crystal; case; method; remark; result
hydroxylated α-cristobalite SiO2(101) (single silanols, 4.9 OH/nm²); "band of the rock of CH3 bonded to N (mixed with the antisymmetric deformation of CH3 bonded to N; Si-N stretch of N bonded to two C and Si; the highest in wavenumber of 4 such; one mode per cell) at the reacting site after the step Hf-O-H* + SiH(NMe2)3 → Hf-O-SiH(NMe2)2* + HNMe2 (earlier: HfCl4 binds at O-H and loses Cl as HCl, then H2O replaces the grafted group's Cl with OH, releasing HCl (three times)), 1.6 nm² per periodic cell"; PBEsol; "not checked against measurements; the product may have lower forms; rough, from few k-points"; I_IR per cell (in-plane, x + y) 96 km/mol
bare p(2x2) Si(100) slab with buckled Si–Si dimers; "band of the symmetric N-C stretch of CH3 bonded to N (mixed with the rock of CH3 bonded to N; Si-N stretch of N bonded to two C and Si; one mode per cell) at the reacting site after the step SiMe3(NMe2) → SiMe3* + NMe2*, 1.2 nm² per periodic cell"; r2SCAN+rVV10; "not checked against measurements; the product may have lower forms"; IR intensity per cell with the field normal to the surface 27 km/mol